Computed values

α-quartz SiO2, Ga–S defect pair (Ga_{Si}–S_{O}) by HSE06 → binding energy (EF at midgap, positive means attraction) 0.72 eV, binding energy (EF at the CBM, positive means attraction) 0.72 eV, binding energy (neutral pair from neutral constituents, positive means attraction) 2.20 eV
cubic C [Fd-3m], Mg–Mg defect pair (Mg_{C}–Mg_{C}) by HSE06 (remark: Mg_C–Mg_C(+2) is lower with its parts further apart; Mg_C–Mg_C(+2) may not be converged; a lower state of Mg_C–Mg_C(+2) may be missing) → binding energy (EF at the VBM, positive means attraction) 3.10 eV
monoclinic Ga2O3, Al–vacancy defect pair (Al_{Ga}–V_{O}) by PBE0 → binding energy ((Al_{Ga}-V_{O})^0 formed from Al_{Ga}^0 + V_{O}^0, positive means attraction) -0.13 eV
rutile SnO2 [P42/mnm], Ga on Sn's site next to Zn on Sn's site by HSE06 (remark: the host may rearrange around Ga_Sn–Zn_Sn(0)) → binding energy ((Ga_{Sn}-Zn_{Sn})^0 formed from Ga_{Sn}^0 + Zn_{Sn}^0, positive means attraction) 1.39 eV